First-principles data

Cu in an interstitial site at the (11-21) twin boundary of WC-structured TaN (1 solute atom per 0.66 nm²) was studied in RPBE (remark: not checked against measurements), where its segregation energy at the most stable site, relative to an interstitial site in bulk TaN (negative = favourable) equals -3.77 eV.

The reaction P-O + H2S → P-SH + H-O of one molecule with one P-O bond in PSG with a 1:8 P:Si atomic ratio (modeled as Si32P4O74) (reacting bond 1.59 Å long, chosen for low transition-state and product energies, attacked atom P bonded to 4 O, leaving atom O bonded to 1 P and 1 Si, angle 136° to the bond) was studied in r²SCAN on r²SCAN+rVV10 geometries (remark: the same calculation in r2SCAN+rVV10 missed its lab check on reaction energies; the glass is a bond-switching model), where its ΔEr with respect to the isolated gas molecule and the empty glass host (exothermic if < 0) equals 0.14 eV.

The reaction Al-N + H2 → Al-H + H-N of one molecule with one Al-N bond in a-Al3O3N (at one 1.89 Å bond picked as typical, with the attacked Al bonded to 1 O and 3 N, and the leaving N to 4 Al at angles of 82°, 88° and 114° to the bond, before the molecule comes) was studied in r²SCAN+rVV10 (remark: a learned potential made the glass), where its attacked-Al Bader charge equals 2.41 e and its q_Bader(leaving N) equals -2.39 e.

A nitrogen–nitrogen defect pair (N_O–N_O) in hafnium silicate (HfSiO4) [I4_1/amd] (charge +1, spin 1/2, about C1 symmetry, nucleus: O with 1 Si at 1.62 Å and 2 Hf at 2.07 to 2.40 Å, 2.62 Å from the atom with the most spin) was studied in DD-PBE0 on HSE06 geometries (remark: a lower, rearranged state exists), where its isotropic ¹⁷O HFCC equals 1.30 MHz, its A_dip(¹⁷O) (A∥ = A_iso + 2A_dip) equals -4.98 MHz, its ¹⁷O quadrupole coupling constant equals -3.11 MHz and its spin-up minus spin-down electron count in the atom's Voronoi cell equals 0.028 electrons.

the reaction ZrCp2Cl2* + Si* → ZrCp2Cl* + SiCl* on Si-terminated ZrSi2(021) (axes c < a < b) was studied in RPBE//rev-vdW-DF2 (remark: the barrier may be far too high, as the path may not begin at the reactant's lowest pose), where its energy barrier measured from the isolated adsorbed reactants equals 0.50 eV.

Indium-site cobalt (Co_In) in ordered In0.25Al0.75As [P-43m] (alloy with ordered site occupancies) was studied in DFT-r2SCAN, where its number of unpaired electrons (q = +1) equals 1, its number of unpaired electrons (q = -1) equals 3, its m_loc(Co), q = +1, PAW-sphere projection equals 1.46 Bohr magnetons and its m_loc(Co), q = -1, PAW-sphere projection equals 2.29 Bohr magnetons.

Within DFT-PBEsol, Ca-doped layered hexagonal ZnO (8.33% of cation sites, layers held flat) (pinned to the wurtzite polymorph's (0001) surface mesh, biaxial in-plane strain of +1%, cation disorder from a single Zn44Ca4O48 SQS) (remark: not checked against measurements) is found to have an a-axis lattice constant of 3.305 Å and a c lattice parameter of 4.827 Å.

a single ruthenium adatom at the B-type step edge, with its triangular microfacet, on osmium (0001) was studied in transition-state theory on PBEsol with r²SCAN+rVV10's prefactor (remark: the same calculation in r2SCAN+rVV10 missed its lab check on barriers; functionals disagree on its spin), where its hopping rate per path for step descent at 25 °C equals 13000 s⁻¹, its hopping rate per path for step descent at 100 °C equals 580000 s⁻¹, its hopping rate per path for step descent at 250 °C equals 4.3e+07 s⁻¹ and its hopping rate per path for step descent at 400 °C equals 4.7e+08 s⁻¹.

aqueous-phase H3PO4 attack cleaving the Ge–N linkage of the GeF3-NHGe(OH)3 cluster representing an oxidized germanium nitride surface (3 extra explicit H2O, [etchant] = 1 M, associative pathway) was studied in PBE0-D3(BJ)/SMD//B3LYP-D4 (remark: this method missed its lab check; the change with temperature is unreliable), where its log10 k (Eyring, per bond, k in s⁻¹, 80 °C, 1 M etchant) equals 3.7 and its log10 k (Eyring, per bond, k in s⁻¹, 160 °C, 1 M etchant) equals 5.5.

Br migration by the interstitial mechanism in cubic BAs [F-43m] (path: the lowest for long-range travel, charge -1) was studied in DFT-r2SCAN (remark: a rival form or path lies close; not checked against measurements), where its lowest eigenvalue of the saddle-point elastic dipole tensor relative to the orientation-averaged ground state (positive for lattice expansion) equals -14.6 eV, its middle eigenvalue of ΔP = P_saddle − ⟨P_ground state⟩, with ⟨ ⟩ the average over orientations (positive for lattice expansion) equals 6.4 eV and its maximum eigenvalue of the elastic dipole difference P_saddle − ⟨Pgs⟩, with ⟨ ⟩ the average over orientations (positive = expansive) equals 7.5 eV.

Within optB88-vdW//rev-vdW-DF2, CH3O adsorbed on Ir(111) precovered with 1.9 acac per nm² (1.61 nm² cell, acac: acetylacetonate) (remark: the same calculation in rev-vdW-DF2 missed its lab check on clean surfaces; the clean surface's cell may differ in width) is found to have a change in adsorption energy relative to the clean surface (positive = weaker binding) of -0.21 eV.

the reaction Al(CH2CHCH2)Cl* → AlCl* + CH2CHCH2* on Al-terminated NiAl(100) was studied in RPBE//rev-vdW-DF2 (remark: this method puts whole depositions too far uphill), where its reaction energy E_rxn, non-interacting separate adsorbates equals -0.91 eV.